Relaxed structures from a DFT study of interstitial O near the interface of HfO2/SiO2 on Si(001)

They can include metastable forms and reference structures, such as a clean host or a free molecule. Learned potentials proposed many of the starting structures, and made any amorphous part.

A periodic cell (H4Hf33O131Si122), relaxed in r2SCAN:
290
Lattice="10.8885 0 0 0 10.8885 0 1.0762 -0.3654 37.9438" pbc="T T T"
O 2.872 2.722 0.126
O 8.343 8.112 0.2
Si 4.046 3.852 0.287
Si 9.485 9.269 0.27
Si 1.611 1.72 0.389
Si 2.033 7.048 0.362
Si 4.133 9.388 0.415
Si 7.229 6.967 0.497
Si 7.526 1.792 0.56
Si 9.198 3.57 0.592
Si 0.267 8.138 1.534
Si 2.846 0.047 1.603
Si 5.69 2.774 1.647
Si 8.498 0.016 1.712
Si 3.042 5.458 1.715
Si 5.654 8.187 1.739
Si 0.12 2.751 1.831
Si 8.331 5.375 1.792
Si 4.288 1.37 2.969
Si 9.808 6.784 2.991
Si 1.552 9.522 2.99
Si 7.052 9.564 3.044
Si 1.574 4.145 3.058
Si 4.36 6.795 3.122
Si 9.803 1.289 3.184
Si 6.946 4.094 3.152
Si 5.643 0.016 4.378
Si 2.942 2.728 4.368
Si 8.366 2.695 4.435
Si 0.23 5.475 4.434
Si 2.93 8.179 4.38
Si 8.422 8.155 4.362
Si 5.661 5.456 4.527
Si 0.273 10.825 4.483
Si 6.996 1.35 5.777
Si 1.621 1.36 5.781
Si 4.265 4.069 5.795
Si 9.748 4.079 5.771
Si 1.584 6.832 5.775
Si 7.074 6.824 5.798
Si 4.3 9.53 5.76
Si 9.751 9.486 5.788
Si 8.375 -0.02 7.109
Si 0.227 2.712 7.128
Si 5.648 2.716 7.132
Si 2.923 5.457 7.13
Si 5.676 8.176 7.133
Si 2.963 0.004 7.155
Si 8.405 5.435 7.159
Si 0.218 8.143 7.157
Si 9.728 1.343 8.473
Si 4.326 1.365 8.519
Si 1.574 4.098 8.488
Si 7.009 4.067 8.494
Si 4.307 6.793 8.489
Si 9.756 6.792 8.533
Si 1.581 9.512 8.495
Si 7.041 9.529 8.502
Si 11.065 -0.041 9.829
Si 8.356 2.688 9.848
Si 2.964 2.766 9.836
Si 5.704 0.008 9.864
Si 5.657 5.427 9.861
Si 11.106 5.423 9.882
Si 2.959 8.161 9.853
Si 8.378 8.156 9.879
Si 1.568 1.361 11.074
Si 9.69 4.064 11.194
Si 1.592 6.8 11.215
Si 6.999 6.792 11.226
Si 4.363 9.518 11.192
Si 7.036 1.34 11.286
Si 4.326 4.085 11.274
Si 9.715 9.515 11.269
Si 2.975 0.064 12.4
Si 11.061 2.634 12.434
Si 8.346 5.433 12.584
Si 2.968 5.493 12.605
Si 11.116 8.147 12.583
Si 5.687 8.164 12.627
Si 8.335 -0.06 12.697
Si 5.686 2.707 12.661
Si 1.528 4.019 13.711
Si 1.678 9.583 13.744
Si 4.286 1.289 13.932
Si 9.787 1.301 13.935
Si 9.738 6.787 13.941
Si 7.023 4.088 14.044
Si 4.261 6.899 14.039
Si 7.006 9.46 14.156
Si 2.625 2.492 15.06
Si 10.938 5.15 15.085
Si 0.564 0.158 15.161
Si 8.729 2.927 15.221
Si 3.288 8.749 15.22
Si 5.1 10.379 15.245
Si 5.853 5.743 15.303
Si 8.241 7.824 15.463
O 1.573 1.364 15.61
O 9.848 4.048 15.698
O 7.06 6.742 15.772
H 0.845 5.78 16.161
O 3.051 3.317 16.395
H 5.374 -0.077 16.645
O 8.184 2.14 16.552
O 11.2 10.216 16.557
O 5.091 5.386 16.699
O 2.496 8.624 16.685
O 8.909 8.092 16.948
Si 1.288 9.334 17.529
Si 2.572 3.367 17.94
O 6.445 3.513 17.856
Si 7.835 2.696 18.036
O 10.013 5.901 17.976
O 1.046 3.956 18.052
Si 5.291 4.621 18.098
Si 9.785 7.493 18.188
O 11.232 8.217 18.218
O 2.664 1.882 18.546
O 9.196 3.471 18.51
O 3.804 4.199 18.625
Si 10.485 4.482 18.63
O 1.962 10.241 18.686
O 7.416 1.539 19.061
O 5.942 5.545 19.258
Si 2.054 0.748 19.505
O 9.016 7.749 19.621
O 11.434 1.266 19.857
O 6.633 10.088 20.029
O 10.728 4.733 20.197
Si 7.509 0.549 20.329
O 9.111 0.243 20.457
Si 6.359 5.167 20.775
O 2.919 0.576 20.854
Si 10.387 1.02 21.04
O 7.804 4.523 21.071
Si 9.19 7.977 21.222
Hf 5.98 8.777 21.331
O 5.255 4.136 21.403
O 6.333 6.634 21.483
O 10.329 8.962 21.629
O 3.233 5.761 21.681
O 7.084 1.167 21.752
Hf 9.703 4.457 21.797
O 4.114 8.235 21.821
O 10.005 2.405 21.881
O 9.313 6.548 22.035
O 7.843 8.517 22.049
O 2.821 3.146 22.131
O 1.527 7.707 22.149
Si 3.867 4.355 22.167
O 11.094 0.3 22.312
Si 2.995 7.204 22.358
O 5.479 10.182 22.689
Hf 3.083 1.032 22.769
O 11.284 4.833 23.1
Hf 0.682 9.241 23.137
Hf 7.556 6.571 23.275
O 2.596 9.943 23.286
O 4.854 1.872 23.547
Hf 6.578 0.791 23.654
O 1.577 1.863 23.742
O 3.84 4.563 23.837
O 6.434 4.976 23.822
Hf 10.423 1.596 23.923
O 8.845 4.788 23.898
O 3.329 7.226 24.044
O 5.866 7.602 24.025
O 8.389 1.942 24.065
Hf 1.826 3.867 24.146
Hf 4.422 9.188 24.186
O 10.707 -0.185 24.72
Hf 10.407 5.98 24.714
O 8.733 7.3 24.715
O 11.421 7.823 24.651
Hf 7.463 3.586 25.014
Hf 4.998 5.924 24.972
O 3.577 0.375 25.095
O 6.046 10.177 25.129
O 10.958 3.157 25.223
O 1.384 5.504 25.444
O 6.475 1.746 25.543
Hf 4.456 2.246 25.637
O 2.655 3.085 25.904
O 8.798 9.384 25.943
O 5.529 4.044 25.963
Hf 2.098 7.351 26.013
O 3.669 8.805 26.093
O 6.657 6.274 26.285
O 3.726 6.075 26.51
O 9.827 5.98 26.626
Hf 8.311 7.481 26.723
O 8.404 10.562 26.714
Hf 10.472 10.553 26.765
O 1.386 0.853 26.857
O 7.964 3.794 26.9
O 1.2 9.168 26.861
Hf 2.907 10.525 26.904
Hf 6.376 -0.224 27.087
O 9.961 1.62 27.073
Hf 0.887 2.809 27.143
O 4.567 1.043 27.344
O 6.765 8.72 27.57
Hf 6.466 4.96 27.848
O 1.863 6.94 28.068
O 9.884 7.933 28.094
O 7.149 1.271 28.251
O 10.361 3.974 28.259
Hf 8.842 2.565 28.386
O 2.212 3.814 28.354
O 4.829 3.791 28.476
Hf 3.299 5.517 28.488
O 7.963 6.18 28.543
Hf 9.912 5.897 28.816
O 5.177 6.387 28.821
O 2.601 9.792 28.908
O 10.548 10.389 28.854
Hf 11.612 8.558 28.977
O 5.332 10.236 29.116
Hf 5.575 2.143 29.209
Hf 5.905 8.201 29.341
O 0.923 1.893 29.369
O 7.261 3.584 29.421
O 3.823 1.489 29.952
Hf 2.356 2.956 30.226
O 11.056 6.958 30.156
O 9.24 1.944 30.279
O 2.926 5.129 30.391
O 7.462 8.177 30.429
Hf 3.687 10.325 30.399
Hf 10.875 0.521 30.58
O 9.525 4.725 30.774
O 4.559 8.528 30.868
O 11.675 9.402 30.898
O 5.848 2.602 31.255
Hf 7.93 3.302 31.417
O 1.947 0.906 31.564
O 1.055 3.73 31.634
Si 10.584 4.54 31.973
Si 7.726 8.446 31.991
O 3.486 3.398 32.102
O 7.097 4.997 32.093
O 2.425 7.259 32.219
Hf 11.161 7.901 32.166
O 9.87 0.186 32.296
O 9.179 7.896 32.317
O 7.456 10.013 32.279
Hf 2.52 5.226 32.448
Si 4.831 2.642 32.54
O 7.771 1.762 32.646
O 11.254 5.84 32.647
O 3.237 9.871 32.578
O 6.507 7.652 32.818
Si 8.391 0.306 32.922
Si 2.774 0.502 32.925
O 4.292 1.145 32.887
O 4.744 5.986 32.935
Hf 4.082 7.991 32.941
O 9.769 3.61 33.065
Si 6.391 5.988 33.12
O 5.447 3.36 33.865
O 11.239 8.75 33.958
O 1.968 0.778 34.269
O 2.468 5.241 34.411
O 8.238 0.086 34.539
O 7.204 5.864 34.528
Si 9.998 3.442 34.727
O 3.437 7.662 34.796
O 11.522 2.871 35.049
O 8.801 2.518 35.258
O 3.493 2.555 35.324
O 9.661 4.919 35.28
O 9.293 7.474 35.262
Si 1.974 1.941 35.413
Si 5.115 2.823 35.386
Si 2.477 6.487 35.435
Si 10.785 8.158 35.38
O 6.201 1.597 35.53
Si 8.514 6.071 35.483
Si 7.81 1.259 35.562
O 11.86 7.007 35.749
O 5.441 3.826 36.631
O 10.823 9.239 36.622
O 1.884 1.246 36.877
O 2.916 5.904 36.888
O 7.892 5.989 36.981
O 8.162 0.784 37.056
H 10.756 3.626 37.204
H 5.863 9.595 37.15
O 4.125 7.891 37.881

A periodic cell (H4Hf33O131Si122), relaxed in r2SCAN:
290
Lattice="10.8885 0 0 0 10.8885 0 1.0762 -0.3654 37.9438" pbc="T T T"
O 2.869 2.748 0.224
Si 4.055 3.863 0.234
Si 9.487 9.267 0.215
Si 2.034 7.044 0.302
O 8.335 8.126 0.266
Si 1.607 1.736 0.392
Si 7.217 6.967 0.445
Si 4.135 9.409 0.388
Si 7.535 1.796 0.507
Si 9.212 3.585 0.565
Si 0.269 8.138 1.529
Si 2.853 0.059 1.612
Si 5.701 2.781 1.639
Si 8.504 0.026 1.701
Si 3.045 5.468 1.706
Si 5.654 8.198 1.727
Si 8.328 5.378 1.779
Si 0.109 2.765 1.851
Si 4.293 1.386 2.958
Si 1.579 4.16 3.044
Si 9.802 6.792 2.968
Si 1.547 9.53 2.976
Si 7.055 9.574 3.02
Si 6.944 4.104 3.14
Si 4.353 6.812 3.104
Si 9.791 1.298 3.183
Si 5.647 0.028 4.379
Si 2.943 2.739 4.376
Si 8.358 2.709 4.446
Si 0.223 5.484 4.434
Si 2.923 8.192 4.386
Si 8.419 8.162 4.363
Si 5.652 5.465 4.523
Si 0.267 10.831 4.485
Si 1.612 1.369 5.777
Si 6.99 1.361 5.779
Si 4.262 4.083 5.795
Si 9.743 4.091 5.77
Si 1.577 6.841 5.772
Si 7.064 6.832 5.79
Si 4.297 9.545 5.753
Si 9.746 9.494 5.787
Si 8.369 -0.01 7.122
Si 0.218 2.721 7.14
Si 5.64 2.726 7.147
Si 2.915 5.467 7.144
Si 5.667 8.185 7.142
Si 2.956 0.014 7.164
Si 8.394 5.444 7.168
Si 0.211 8.153 7.17
Si 4.314 1.375 8.526
Si 9.719 1.354 8.483
Si 1.563 4.107 8.494
Si 7.001 4.077 8.503
Si 4.298 6.807 8.497
Si 9.744 6.802 8.536
Si 1.574 9.525 8.502
Si 7.028 9.54 8.506
Si 5.689 0.016 9.885
Si 11.057 -0.029 9.853
Si 8.342 2.695 9.875
Si 2.949 2.773 9.855
Si 5.647 5.437 9.883
Si 11.094 5.432 9.898
Si 2.95 8.177 9.877
Si 8.366 8.168 9.891
Si 1.56 1.371 11.096
Si 9.68 4.073 11.209
Si 1.579 6.811 11.224
Si 6.988 6.811 11.234
Si 4.351 9.531 11.218
Si 7.016 1.345 11.307
Si 4.309 4.091 11.286
Si 9.698 9.525 11.28
Si 2.963 0.085 12.454
Si 11.051 2.642 12.476
Si 8.333 5.448 12.607
Si 2.951 5.501 12.625
Si 11.098 8.152 12.603
Si 8.316 -0.06 12.726
Si 5.66 2.714 12.693
Si 5.679 8.172 12.662
Si 1.51 4.045 13.736
Si 1.66 9.581 13.757
Si 4.266 1.313 13.995
Si 9.771 1.297 13.951
Si 6.991 4.116 14.041
Si 9.728 6.792 13.958
Si 4.241 6.906 14.051
Si 6.991 9.462 14.192
Si 2.583 2.532 15.139
Si 10.93 5.17 15.148
Si 0.541 0.137 15.22
Si 8.694 2.945 15.225
Si 3.263 8.746 15.258
Si 5.088 10.39 15.297
Si 5.808 5.741 15.376
Si 8.238 7.809 15.514
O 1.538 1.364 15.582
O 9.824 4.054 15.65
O 7.034 6.741 15.755
H 0.827 5.78 16.237
O 8.085 2.174 16.495
O 2.905 3.376 16.46
O 11.214 10.186 16.588
H 5.383 -0.08 16.694
O 5.021 5.409 16.738
O 2.459 8.564 16.676
O 8.939 8.043 16.95
Si 1.291 9.294 17.597
O 6.416 3.588 17.832
Si 7.768 2.706 18.027
O 10.003 5.856 18.032
Si 2.489 3.364 18.056
O 0.983 3.964 18.214
Si 5.243 4.652 18.177
O 11.222 8.177 18.231
Si 9.772 7.442 18.257
O 2.596 1.842 18.538
O 9.152 3.426 18.457
O 3.764 4.177 18.661
O 2.051 10.196 18.673
Si 10.394 4.454 18.819
O 7.294 1.454 18.874
O 5.857 5.606 19.301
Si 2.072 0.694 19.56
O 8.942 7.732 19.606
O 11.426 1.071 19.882
O 6.568 10.035 19.903
O 9.061 0.189 20.227
Si 7.458 0.487 20.169
O 10.498 4.665 20.372
Si 6.308 5.231 20.842
O 2.961 0.595 20.872
Si 10.276 0.924 20.996
O 7.715 4.494 20.991
Si 9.184 7.957 21.222
Hf 5.963 8.823 21.34
O 5.209 4.174 21.428
O 7.091 1.218 21.537
O 6.346 6.705 21.51
O 10.424 8.856 21.483
O 9.964 2.334 21.74
O 3.243 5.798 21.665
O 4.095 8.273 21.768
Hf 9.428 4.293 22.037
O 9.213 6.545 22.047
O 7.871 8.612 22.021
O 2.776 3.202 22.165
Si 3.839 4.404 22.228
O 1.519 7.672 22.204
O 10.733 0.175 22.355
Si 3.007 7.233 22.363
O 5.5 10.274 22.621
Hf 3.046 1.09 22.827
Hf 0.672 9.262 23.122
O 11.117 4.797 23.16
O 2.566 9.979 23.198
Hf 7.57 6.811 23.388
Hf 6.702 0.934 23.469
O 4.821 1.948 23.536
O 1.376 1.82 23.556
O 8.357 2.71 23.591
O 6.38 5.157 23.747
Hf 10.145 1.457 23.944
O 3.78 4.63 23.87
O 8.762 5.143 24.024
O 3.365 7.272 24.03
Hf 1.706 3.807 24.092
O 5.855 7.762 24.05
Hf 4.402 9.309 24.161
O 8.393 0.333 24.468
Hf 10.44 6.135 24.715
O 11.484 7.904 24.689
O 8.768 7.603 24.798
O 10.968 10.634 24.767
O 3.535 0.408 25.031
Hf 7.424 3.849 24.993
Hf 4.988 6.021 24.955
O 5.961 10.333 25.042
O 10.917 3.015 25.224
O 6.609 1.915 25.393
O 1.368 5.513 25.409
Hf 4.518 2.309 25.587
O 2.637 3.035 25.794
O 5.494 4.131 25.945
Hf 2.156 7.357 26.024
O 3.715 8.825 26.048
Hf 7.332 -0.058 26.33
O 6.749 6.299 26.265
O 3.743 6.09 26.507
O 8.916 9.624 26.545
O 9.824 6.031 26.601
Hf 10.705 10.466 26.735
Hf 8.37 7.633 26.806
O 7.959 3.817 26.924
O 1.348 9.129 26.933
Hf 3.117 10.585 26.914
O 1.526 0.854 27.01
O 9.875 1.433 26.978
Hf 0.929 2.771 27.076
O 4.542 1.19 27.322
O 6.719 8.978 27.462
Hf 6.515 4.999 27.887
O 7.23 1.161 27.999
O 1.916 6.885 28.071
O 10.018 7.87 28.139
O 10.38 3.904 28.176
Hf 8.842 2.51 28.299
O 2.243 3.829 28.28
O 4.898 3.824 28.536
Hf 3.424 5.513 28.478
O 8.05 6.161 28.585
Hf 9.989 5.853 28.751
O 5.232 6.557 28.774
O 2.826 9.723 28.884
O 10.676 10.331 28.877
Hf 0.867 8.507 28.986
Hf 5.58 1.893 29.063
Hf 5.854 8.509 29.205
O 0.898 1.923 29.419
O 7.271 3.434 29.377
O 5.41 10.583 29.568
O 3.738 1.547 29.91
Hf 2.374 3.007 30.145
O 9.216 1.841 30.229
O 11.125 6.899 30.176
O 7.41 8.311 30.297
O 2.907 5.163 30.372
Hf 10.896 0.5 30.546
Hf 3.633 10.403 30.502
O 9.553 4.622 30.775
O 4.527 8.566 30.886
O 0.943 9.36 30.902
O 5.878 2.456 31.221
Hf 7.922 3.196 31.321
O 1.964 0.838 31.619
O 1.101 3.715 31.665
Si 7.724 8.445 31.864
O 3.54 3.409 32.046
Si 10.607 4.498 31.977
O 7.114 4.898 32.069
Hf 11.173 7.852 32.08
O 2.43 7.226 32.235
O 9.18 7.886 32.178
O 9.902 0.111 32.285
O 7.46 9.977 32.315
Hf 2.539 5.198 32.407
Si 4.85 2.596 32.465
O 7.838 1.739 32.693
O 11.242 5.813 32.67
O 6.545 7.588 32.693
O 3.249 9.838 32.736
Hf 4.119 7.97 32.844
Si 8.429 0.26 32.902
O 4.259 1.149 32.941
O 4.767 5.948 32.923
Si 2.761 0.466 32.988
Si 6.414 5.946 33.031
O 9.839 3.569 33.113
O 5.452 3.315 33.829
O 11.238 8.713 33.921
O 1.944 0.776 34.33
O 2.473 5.198 34.411
O 8.295 0.053 34.548
O 7.224 5.859 34.477
Si 10.023 3.436 34.735
O 3.496 7.635 34.798
O 11.541 2.893 35.151
O 8.85 2.502 35.335
Si 5.136 2.792 35.325
O 9.659 4.897 35.336
O 9.315 7.455 35.289
Si 10.818 8.123 35.324
Si 1.982 1.954 35.428
O 3.516 2.529 35.402
Si 8.515 6.057 35.427
Si 2.517 6.48 35.368
Si 7.842 1.242 35.519
O 6.232 1.587 35.546
O 1.021 7.016 35.782
O 5.455 3.799 36.608
O 10.825 9.222 36.598
O 1.881 1.256 36.92
O 2.941 5.885 36.869
O 7.87 6.008 36.953
O 8.149 0.754 37.054
H 5.859 9.618 37.128
H 10.829 3.686 37.222
O 4.115 7.912 37.914

A periodic cell (H4Hf33O131Si122), relaxed in HSE06:
290
Lattice="10.8885 0 0 0 10.8885 0 1.0762 -0.3654 37.9438" pbc="T T T"
O 2.862 2.726 0.164
O 8.325 8.115 0.225
Si 4.038 3.852 0.295
Si 9.467 9.268 0.28
Si 1.603 1.729 0.432
Si 2.01 7.055 0.386
Si 4.109 9.392 0.428
Si 7.206 6.975 0.509
Si 7.514 1.8 0.59
Si 9.181 3.575 0.627
Si 2.836 0.055 1.625
Si 0.249 8.15 1.552
Si 8.49 0.019 1.724
Si 5.677 2.785 1.664
Si 3.035 5.464 1.721
Si 5.638 8.198 1.749
Si 8.313 5.388 1.807
Si 0.109 2.764 1.86
Si 4.277 1.382 2.982
Si 9.791 6.798 3
Si 1.535 9.535 3.001
Si 7.038 9.576 3.05
Si 1.566 4.162 3.069
Si 4.348 6.804 3.128
Si 9.791 1.296 3.196
Si 6.93 4.108 3.162
Si 5.635 0.031 4.381
Si 2.932 2.744 4.372
Si 8.355 2.71 4.432
Si 0.22 5.493 4.436
Si 2.919 8.193 4.379
Si 8.409 8.17 4.366
Si 5.65 5.472 4.534
Si 0.264 10.84 4.492
Si 1.611 1.378 5.781
Si 6.986 1.369 5.772
Si 4.254 4.087 5.795
Si 9.737 4.095 5.764
Si 7.063 6.842 5.798
Si 1.574 6.852 5.772
Si 4.289 9.546 5.754
Si 9.74 9.503 5.787
Si 2.956 0.023 7.146
Si 8.368 0.005 7.098
Si 0.217 2.734 7.118
Si 5.64 2.734 7.123
Si 2.915 5.481 7.121
Si 8.398 5.454 7.15
Si 0.211 8.165 7.149
Si 5.666 8.197 7.124
Si 4.319 1.382 8.506
Si 9.719 1.37 8.46
Si 1.566 4.124 8.469
Si 7 4.089 8.478
Si 4.297 6.818 8.478
Si 9.75 6.814 8.518
Si 1.574 9.536 8.482
Si 7.033 9.554 8.482
Si 5.701 0.027 9.846
Si 11.058 -0.014 9.807
Si 8.345 2.716 9.83
Si 2.959 2.794 9.806
Si 5.653 5.453 9.84
Si 2.955 8.192 9.841
Si 11.106 5.451 9.859
Si 8.372 8.185 9.85
Si 1.566 1.392 11.038
Si 4.318 4.11 11.243
Si 9.682 4.101 11.162
Si 1.587 6.83 11.194
Si 6.994 6.828 11.194
Si 4.366 9.541 11.18
Si 9.705 9.544 11.24
Si 7.026 1.364 11.264
Si 2.983 0.11 12.362
Si 11.052 2.664 12.383
Si 8.351 5.486 12.544
Si 11.107 8.182 12.548
Si 5.676 2.736 12.628
Si 2.97 5.521 12.572
Si 5.69 8.18 12.614
Si 8.326 -0.037 12.669
Si 1.512 4.056 13.653
Si 1.684 9.619 13.68
Si 4.276 1.331 13.913
Si 9.785 1.335 13.88
Si 9.731 6.84 13.921
Si 7.025 4.135 13.973
Si 4.27 6.9 14.025
Si 7.003 9.486 14.137
Si 2.598 2.544 15.018
Si 10.933 5.191 15.035
Si 0.566 0.192 15.089
Si 8.726 2.982 15.135
Si 3.284 8.762 15.147
Si 5.085 10.402 15.201
Si 5.874 5.745 15.296
Si 8.235 7.861 15.466
O 1.56 1.4 15.557
O 9.838 4.093 15.624
O 7.056 6.774 15.74
H 0.823 5.798 16.136
O 2.972 3.431 16.328
O 8.147 2.221 16.454
O 11.185 10.216 16.46
H 5.35 -0.074 16.609
O 2.469 8.603 16.59
O 5.199 5.316 16.711
O 8.875 8.107 16.971
Si 1.274 9.334 17.425
Si 2.544 3.438 17.886
Si 7.878 2.673 17.98
O 6.437 3.413 17.987
O 9.995 5.942 18.019
O 1.044 4.055 18.089
Si 5.326 4.578 18.131
Si 9.78 7.534 18.202
O 11.227 8.247 18.16
O 2.584 1.918 18.389
O 9.207 3.492 18.446
O 1.971 10.259 18.544
O 3.81 4.19 18.592
Si 10.464 4.521 18.657
O 7.637 1.38 18.886
Si 2.025 0.766 19.344
O 5.955 5.506 19.3
O 9.089 7.819 19.669
O 11.402 1.217 19.765
O 6.719 10.032 19.954
Si 7.567 0.508 20.229
O 10.642 4.715 20.238
O 9.134 0.232 20.614
O 2.949 0.626 20.649
Si 6.359 5.134 20.829
Si 10.468 1.006 21.047
O 7.788 4.459 21.121
Hf 5.964 8.721 21.215
Si 9.195 7.997 21.282
O 5.22 4.136 21.438
O 6.947 1.262 21.514
O 6.364 6.608 21.518
O 4.096 8.164 21.515
O 3.17 5.754 21.647
O 10.27 9.001 21.812
O 10.139 2.381 21.897
Hf 9.667 4.43 21.866
O 7.807 8.507 22.046
O 2.754 3.177 22.077
O 9.312 6.558 22.077
O 1.544 7.745 22.12
O 11.354 0.323 22.249
Si 3.81 4.372 22.153
Si 3.022 7.234 22.264
Hf 2.976 1.067 22.553
O 5.45 10.112 22.563
O 11.221 4.792 23.194
Hf 0.769 9.254 23.163
O 2.709 9.987 23.226
Hf 7.548 6.689 23.349
Hf 6.466 0.793 23.367
O 4.683 1.78 23.473
O 1.665 1.871 23.798
O 3.805 4.589 23.819
O 6.388 5.064 23.806
O 8.522 0.973 23.914
O 8.586 2.425 23.937
O 3.387 7.285 23.943
Hf 10.572 1.548 23.952
O 8.785 4.956 23.981
O 5.866 7.655 24.098
Hf 1.835 3.884 24.223
Hf 4.422 9.271 24.242
Hf 10.405 6.079 24.721
O 11.49 7.857 24.69
O 8.743 7.496 24.789
O 10.873 10.623 24.755
O 6.169 10.228 24.93
Hf 4.981 5.957 24.971
Hf 7.38 3.764 25.083
O 3.695 0.242 25.228
O 6.546 1.844 25.258
O 11.039 3.058 25.301
O 1.356 5.513 25.467
Hf 4.487 2.156 25.619
O 2.721 3.045 25.925
O 5.488 4.046 25.974
Hf 2.13 7.333 26.073
O 3.701 8.737 26.109
O 6.724 6.239 26.3
O 3.719 6.05 26.516
O 8.674 9.774 26.485
O 9.781 6.017 26.606
Hf 6.912 -0.238 26.726
Hf 8.324 7.587 26.782
Hf 10.58 10.46 26.795
O 1.303 9.139 26.945
O 1.505 0.792 26.968
O 7.937 3.78 26.967
Hf 3.05 10.471 27.025
O 9.943 1.47 27.054
Hf 0.954 2.727 27.191
O 4.733 1.012 27.347
O 6.562 8.872 27.562
Hf 6.495 4.965 27.942
O 9.972 7.934 28.047
O 7.263 1.185 28.119
O 1.899 6.892 28.099
O 10.384 3.936 28.209
Hf 8.877 2.524 28.385
O 2.238 3.806 28.354
Hf 3.38 5.484 28.522
O 4.894 3.771 28.559
O 8.022 6.199 28.566
Hf 9.958 5.874 28.767
O 5.205 6.474 28.84
O 10.622 10.342 28.88
Hf 11.702 8.524 29.025
O 2.775 9.694 28.985
Hf 5.591 1.927 29.171
O 0.901 1.899 29.406
O 7.288 3.471 29.427
Hf 5.79 8.387 29.404
O 5.418 10.514 29.625
O 3.733 1.526 29.895
O 11.049 6.939 30.146
Hf 2.356 2.985 30.227
O 9.236 1.866 30.273
O 2.889 5.132 30.402
O 7.39 8.236 30.4
Hf 10.877 0.495 30.603
Hf 3.655 10.404 30.58
O 9.543 4.643 30.778
O 11.721 9.367 30.925
O 4.483 8.532 30.951
O 5.851 2.491 31.25
Hf 7.916 3.24 31.413
O 1.943 0.847 31.617
O 1.069 3.696 31.693
Si 10.583 4.497 31.995
Si 7.712 8.418 31.971
O 3.513 3.396 32.078
O 7.07 4.926 32.105
O 9.164 7.846 32.237
Hf 11.149 7.864 32.176
O 9.875 0.13 32.308
O 2.408 7.225 32.272
O 7.467 9.962 32.35
Si 4.829 2.595 32.517
Hf 2.518 5.197 32.481
O 11.243 5.814 32.642
O 7.803 1.719 32.663
O 3.198 9.84 32.727
O 6.512 7.594 32.785
O 4.24 1.11 32.863
Si 8.407 0.263 32.954
Si 2.726 0.474 33.012
O 4.737 5.959 32.975
Hf 4.064 7.96 32.987
O 9.781 3.591 33.109
Si 6.385 5.945 33.118
O 5.427 3.291 33.862
O 11.184 8.721 33.962
O 1.914 0.788 34.331
O 2.441 5.224 34.441
O 7.194 5.841 34.53
O 8.262 0.074 34.575
Si 9.989 3.438 34.766
O 3.422 7.635 34.843
O 11.512 2.885 35.115
O 8.798 2.507 35.289
O 9.632 4.908 35.319
O 9.264 7.459 35.275
O 3.486 2.522 35.35
Si 5.109 2.785 35.393
Si 10.754 8.141 35.393
O 6.202 1.569 35.543
Si 1.955 1.951 35.47
Si 8.486 6.059 35.501
Si 2.449 6.472 35.462
Si 7.814 1.247 35.587
O 11.833 6.997 35.757
O 5.432 3.793 36.634
O 10.8 9.223 36.631
O 1.872 1.253 36.928
O 2.874 5.902 36.924
O 7.859 6.001 36.996
O 8.15 0.792 37.088
H 10.733 3.628 37.239
H 5.831 9.594 37.159
O 4.098 7.897 37.907
